When LiAlS2 (lithium aluminum disulfide) in R-3m, no. 166 is calculated with DFT (PBEsol), the average electron effective mass is 0.51 m₀.
When ordered Ba0.75Ca0.25AgSn in C2, no. 5 is calculated with DFT (r2SCAN), the ρ_calc is 6.518 g/cc, the ⟨dNN⟩ is 3.040 Å, the unit-cell edge length a is 9.486 Å, the b is 8.575 Å, the lattice parameter c is 9.476 Å and the lattice parameter β (conventional cell) is 116.1 deg.
We ran hybrid DFT (HSE06) on Ga5N2As3 in I-4m2 and found that its calculated minimum direct energy gap is 0.844 eV.
We ran hybrid DFT (HSE06) on RbLaIn2Cl6 in R3, no. 146 ((10-10) plane strained biaxially by +1.6%) and found that its calculated energy gap is 4.42 eV.
We ran PET-MAD-S 1.6 (machine-learned potential) on ScNi4Au in F-43m (+3.6% uniaxial strain along [111]) and found that its lowest Γ-point phonon frequency excluding acoustic modes (imaginary reported as negative) is 105.5 cm^-1.
When Cs2OsO2Cl4 in C2/m, no. 12 is calculated with r2SCANh, the calculated energy gap is 2.99 eV.
When LiAlSe2 (lithium aluminum diselenide) in R-3m, no. 166 is calculated with DFT (r2SCAN), the harmonic average of the effective mass of holes over crystal directions is 0.512 m₀.
We ran r2SCAN+rVV10 on Fe2CoPtNi2 in P4mm and found that its heat of formation is -0.07 eV atom⁻¹.
We ran hybrid DFT (HSE06) on InNbO4 (indium orthoniobate) in P2/c, no. 13 and found that its heat of formation is -2.33 eV atom⁻¹.
When CsNa2As in R-3m, no. 166 is calculated with PET-MAD-S 1.6 (machine-learned potential), the volume per atom is 34.0 Å³/atom.
When Ti4S5Se3 in Pm (on the lattice of Zr4S5Se3) is calculated with rVV10, the lowest Γ-point phonon frequency excluding acoustic modes (imaginary reported as negative) is -66.68 cm^-1.
When Cu2PS4 in I-42m, no. 121 is calculated with DFT (r2SCAN), the unit-cell edge length a is 5.475 Å, the lattice parameter c is 9.054 Å, the ρ_calc is 3.503 g/cc, the ⟨dNN⟩ is 2.120 Å, the minimum first-shell coordination distance d_min of S is 2.059 Å and the largest S–ligand distance in the first coordination shell is 2.274 Å.
We ran DFT-LDA on AgCu2AsSe4 in I-42m, no. 121 and found that its DOS within ~0.2 eV of EF is 0.169 states/eV per atom.
When W2SiGe in P2/m is calculated with hybrid DFT (HSE06), the volume per atom is 14.8 Å³/atom.
When PbSi7C2Ge6 in Imm2, no. 44 (+1.6% [001] uniaxial strain) is calculated with DFT (PBEsol), the DOS within ~0.4 eV of EF is 0.244 states/eV per atom, the E_strain is 1.228 meV/atom and the uniaxial stress (tension positive) is 1.342 GPa.
When L12 CrNi3 in Pm-3m, no. 221 is calculated with MACE-MPA-0 (machine-learned potential), the volume per atom is 11.3 Å³/atom.
When CdZr3N4 in I4/mmm is calculated with DFT (PBEsol), the heat of formation is -1.31 eV atom⁻¹.
We ran DFT (PBEsol) on FeNi5Ga2 in I4/mmm, no. 139 and found that its DOS within ~0.4 eV of EF is 0.884 states/eV per atom, its DOS spin polarization near EF is -53.25 %, its G_VRH is 77.64 GPa, its VRH-averaged elastic modulus E is 206.3 GPa, its maximum phonon frequency at Γ (simulation cell) is 297.6 cm^-1 and its maximum atom-resolved spin moment is 2.505 μ_B.
We ran PBE0 on Cs2CdCl2Br2 in I4/mmm, no. 139 and found that its volume per atom is 36.6 Å³/atom.
When Sc2MoZn5 in I4mm, no. 107 is calculated with r2SCAN+rVV10, the DOS within ~0.2 eV of EF is 0.668 states/eV per atom.
When Ta5Mo2 in R-3m, no. 166 is calculated with PET-OMat-S (machine-learned potential) (remark: without LO-TO splitting), the top zone-centre optical mode is 210 cm^-1.
When SrPbSe2 in R-3m, no. 166 is calculated with PET-MAD-S 1.6 (machine-learned potential), the volume per atom is 30.3 Å³/atom.
When AgCuCdSiSe4 in I-4, no. 82 is calculated with SCAN+rVV10, the harmonic average of the effective mass of holes over crystal directions is 0.263 m₀.
When CoNiCuAl3 in P3m1, no. 156 is calculated with DFT (PBEsol), the B0 is 165 GPa.